Simulation summary

transition-state theory on rev-vdW-DF2//r2SCAN+rVV10 gives the reaction [C2H2N3]* + HfCl4 → Cl* + [C2H2N3]HfCl3* at a full inhibitor layer of 1,2,4-triazole (bound by triazole → C2H2N3* + ½ H2; 5.4 per nm²) on bare (111) face of copper (cell footprint 1.48 nm², gas pressure set to 10 Pa) (remark: not checked against measurements; from a constrained structure, not a true saddle; the product can fall back, so it assumes a further step that takes 1 s; the top may be a constrained point on the way into the layer; with estimated vibrations) a log10(r_net / s⁻¹) per site at 150 °C, competing reactions neglected of -7.3, a log10(r_net / s⁻¹) per site at 250 °C, competing reactions neglected of -5.8 and a log10(r_net / s⁻¹) per site at 350 °C, competing reactions neglected of -6.0.

transition-state theory on r2SCAN+rVV10 gives the reaction O-H* + MoO2Cl2 → O-MoO2Cl* + HCl at a full inhibitor layer of acetic acid (bound by AcOH + OH* → C2H3O2* + H2O; 5.4 per nm²), less one molecule per cell, on amorphous Al2O3 with 7.2×10¹⁴ OH/cm² (cell footprint 1.11 nm², gas pressure set to 10 Pa) (remark: not checked against measurements; one patch of a glass that a learned potential made; the reference layer relaxed to a lower form; the slab has a lower form; with estimated vibrations) a log10(r_net / s⁻¹) per site at 250 °C, competing reactions neglected of -3.1, a log10(r_net / s⁻¹) per site at 400 °C, competing reactions neglected of -2.6 and a log10(r_net / s⁻¹) per site at 550 °C, competing reactions neglected of -2.2.